Computed values

optPBE-vdW gives a ScMo5(010) slab (Cmmm) (film thickness 9.6 Å) an average DOS within approximately ±0.2 eV of the Fermi level of 1.534 states/eV per atom.

r2SCAN predicts that SrNbO3 (R-3c) has an average DOS within approximately ±0.2 eV of the Fermi level of 0.271 states/eV per atom.

PBEsol predicts that a Hf4CN(110) slab (I4_1md) (film thickness 10.7 Å) has an average DOS within approximately ±0.2 eV of the Fermi level of 0.716 states/eV per atom.

HISS predicts that ScZr4In (Cmmm) has an average DOS within approximately ±0.2 eV of the Fermi level of 0.585 states/eV per atom.

HSE12 gives YTaAl (P4/nmm) an average DOS within approximately ±0.2 eV of the Fermi level of 0.362 states/eV per atom.

HSE06 gives an IrRhAl4(010) slab (C2/m) (film thickness 5.4 Å) (remark: doubtful) an average DOS within approximately ±0.2 eV of the Fermi level of 0.461 states/eV per atom.

r2SCAN gives CaLaPdAu (F-43m) an average DOS within approximately ±0.2 eV of the Fermi level of 0.585 states/eV per atom and a Fermi velocity averaged over the Fermi surface of 5.849 10⁵ m/s.

SOGGA predicts that a Ti3Fe4Ga(110) slab (P4/mmm) (film thickness 10.3 Å) has an average DOS within approximately ±0.2 eV of the Fermi level of 0.862 states/eV per atom, a spin polarization near E_F of -45.23 % and a largest on-site spin moment of 1.606 Bohr magnetons.

vdW-DF3-opt2 predicts that Y3C2 (R-3m) has an average DOS within approximately ±0.2 eV of the Fermi level of 0.354 states/eV per atom.

BEEF-vdW predicts that a La3Cu2Sn2(100) slab (Immm) (film thickness 10.9 Å) has an average DOS within approximately ±0.2 eV of the Fermi level of 1.163 states/eV per atom, a spin polarization near E_F of 17.80 % and a largest on-site spin moment of 0.226 Bohr magnetons.

PBEsol predicts that the (010) surface of In3Se2S2 (C2/m) (3.9 Å film) has an average DOS within approximately ±0.2 eV of the Fermi level of 0.634 states/eV per atom.

PBEsol predicts that a Mg3La3PdIn2(10-10) slab (P-62m) (film thickness 6.6 Å) (remark: doubtful) has an average DOS within approximately ±0.2 eV of the Fermi level of 1.403 states/eV per atom.

SG4 gives a Co4NiAl5(110) slab (P4/mmm) (film thickness 4.0 Å) an average DOS within approximately ±0.2 eV of the Fermi level of 1.183 states/eV per atom.

r2SCAN+D3(BJ)-ATM gives a MgCu2In(10-10) slab (P6_3/mmc) (film thickness 11.3 Å) (remark: doubtful) an average DOS within approximately ±0.2 eV of the Fermi level of 0.367 states/eV per atom.

MS-B86bl gives the (10-10) surface of MgScCu2 (P63/mmc) (3.8 Å film) an average DOS within approximately ±0.2 eV of the Fermi level of 0.697 states/eV per atom.

PBEsol predicts that a TaNi5(100) slab (Cmmm) (film thickness 3.6 Å) has an average DOS within approximately ±0.2 eV of the Fermi level of 1.098 states/eV per atom.